First-principles data

GGA-PBEsol gives the ZnCo4Hf5(110) surface in P4/mmm (8.9 Å thin film) a computed bandgap energy of 0.0 eV. r²SCAN gives neutral Al(i) in Al2HfSc9 in P4/mmm (simulation box of 24 atoms) a maximum host-atom displacement of 0.913 Å.